GeTiY(100) surface (space group I4/mmm, No. 139), film 4.0 angstroms in thickness by r2SCAN+rVV10 => magnetic moment 0.59 μB/atom
CaGa$_{4}$Ti$_{2}$ (space group I4/mmm, No. 139) by WC => density of states within about 0.4 eV of the Fermi level 0.788 states/eV per atom
ClCuI(100) surface (space group P$\bar{1}$, No. 2), film 12.0 angstroms in thickness by PET-MAD-S 1.6 (machine-learned potential) => surface energy 0.27 J/m2
Al$_{3}$In$_{4}$P$_{7}$ (space group R3m, No. 160), O replacing P (site 4 of 7), sublattice concentration 1/21 by AM05 (remark: doubtful: the moment doesn't fit the electron count, so bands are partly filled on this k-mesh) => net spin moment of the cell 0.756 μB, largest spin moment on one atom 0.047 μB
Ti2RuZn (space group P4/mmm), neutral H interstitial, 32-atom cell, from the pure elements by GGA-PBEsol => formation energy 0.06 eV
C$_{2}$Ge$_{6}$Si$_{7}$Sn (space group Imm2, No. 44), neutral Si-on-Ge antisite (site 1 of 3), 32-atom supercell by AM05 => density of states within about 0.4 eV of the Fermi level 0.186 states/eV per atom
Cl$_{4}$Lu$_{3}$O$_{4}$Yb (space group Pm, No. 6) by rev-vdW-DF2 => energy of mixing from YbOCl and LuOCl in the R-3m structure -0.036 meV/atom
AuCuPtTi (space group I$\bar{4}$m2, No. 119), neutral vacancy on the Au sublattice, 32-atom simulation cell, with respect to the elemental phases by r²SCAN => formation energy 1.39 eV
BiO$_{4}$S$_{8}$Sb$_{7}$ (space group I4mm, No. 107) by r2SCAN+D3(BJ) => onset of strong absorption (10 per μm) 0.819 eV, reflectance at 589 nm 50.90 %, refractive index at 589 nm 3.304, extinction coefficient at 589 nm 2.896, refractive index at 193 nm 1.241, extinction coefficient at 193 nm 2.284
Mg$_{2}$PdSc$_{2}$(110) surface (space group I4/mmm, No. 139), film 4.6 angstroms in thickness by optB88-vdW (remark: doubtful: it includes the strain energy of another functional's geometry) => surface energy 1.17 J/m2
MgIn6Sn2 (space group P-3m1), (10-10) surface, 9.0 Å film by GGA-PBEsol => surface energy 0.39 J/m2
AlGa$_{3}$N$_{3}$P (space group Pm, No. 6), neutral interstitial N, 32-atom supercell by GGA-PBEsol (remark: doubtful: the moment doesn't fit the electron count, so bands are partly filled on this k-mesh) => net spin moment of the cell 0.630 μB, largest spin moment on one atom 0.088 μB
AlInMg$_{6}$ (space group P4/mmm, No. 123), Mn replacing Mg (next to 4 In and 8 Mg), sublattice concentration 1/24 by r2SCAN+rVV10 => density of states within about 0.4 eV of the Fermi level 0.401 states/eV per atom, spin polarisation near the Fermi level -3.91 %, largest spin moment on one atom 4.215 μB
Cu$_{2}$Ga$_{3}$Zr$_{2}$ (space group P2$_{1}$/m, No. 11), neutral interstitial Zr, 28-atom simulation cell, with respect to the elemental phases by PET-MAD-S 1.6 (machine-learned potential) => formation energy 3.37 eV
CuNiRu (space group P3m1, No. 156), Ir replacing Ru, sublattice concentration 1/9 by r²SCAN => lattice constant a 2.595 Å, lattice constant c 6.212 Å, mean distance from the doped site to its 12 nearest neighbours 2.596 Å, change in volume per atom 0.278 %
BiO$_{6}$Pb$_{2}$Sc (space group R$\bar{3}$, No. 148) by HSE => calculated band gap 2.83 eV
NiRh$_{2}$Zn$_{3}$ (space group P$\bar{3}$m1, No. 164) by r²SCAN => volume 12.8 Å³/atom
BaZnOS (space group P3m1), (11-20) surface, 8.0 Å film by DFT-LDA => ionization potential 4.64 eV
BeCdSe$_{2}$ (space group I$\bar{4}$2d, No. 122) by GGA-PBEsol => electron effective mass 0.16 m_e
LiLuSTe(11$\bar{2}$0) surface (space group P3m1, No. 156), film 12.2 angstroms in thickness by HSE => calculated smallest direct gap 2.928 eV
Mo$_{2}$Te$_{8}$TiW (space group P$\bar{6}$m2, No. 187) by optB86b-vdW => density of states within about 0.4 eV of the Fermi level 0.298 states/eV per atom
As$_{5}$In$_{6}$P (space group R3, No. 146), neutral As-on-In antisite (site 4 of 4), 48-atom simulation cell, with respect to the elemental phases by optB86b-vdW (remark: doubtful: it includes the strain energy of another functional's geometry) => formation energy 1.50 eV
AgCuIn$_{4}$ (space group P4/mmm, No. 123) by HSE => volume 22.8 Å³/atom
AlBa$_{2}$ (space group I4/mmm, No. 139), Zn replacing Al, sublattice concentration 1/9 by r²SCAN => lattice constant a 4.242 Å, lattice constant c 15.14 Å, mean distance from the doped site to its 8 nearest neighbours 3.525 Å, change in volume per atom -0.215 %
Sr6MgAg (space group I4/mmm), (100) surface, 14.3 Å film by BLYP => work function 0.99 eV
Bi$_{3}$InSe$_{6}$ (space group Cm, No. 8), Si replacing Bi (site 2 of 3), sublattice concentration 1/9 by DFT-LDA => net spin moment of the cell 0.989 μB, largest spin moment on one atom 0.393 μB
Zn8SSe7 (space group P1), neutral Se interstitial, 32-atom cell by HSE => calculated widest gap near the Fermi level 2.111 eV, calculated gap between filled and empty levels 2.111 eV
platinum ditelluride (space group P6$_{3}$mc, No. 186) by rev-vdW-DF2 => density of states within about 0.2 eV of the Fermi level 0.342 states/eV per atom
Hg$_{3}$MgSeTe$_{3}$ (space group Pmm2, No. 25) by r²SCAN => elastic Debye temperature 149.6 K
BaCaSi(100) surface (space group Pnma, No. 62), film 4.2 angstroms in thickness by HSE => electron affinity 1.83 eV
Ge$_{16}$Se$_{15}$Sn (space group Cm, No. 8) by GGA-PBEsol => calculated gap between filled and empty levels 0.068 eV
Pd$_{3}$PtSe$_{8}$ (space group C2/m, No. 12), free-standing 2D crystal, 2-layer by DFT-LDA => density of states within about 0.2 eV of the Fermi level 0.386 states/eV per atom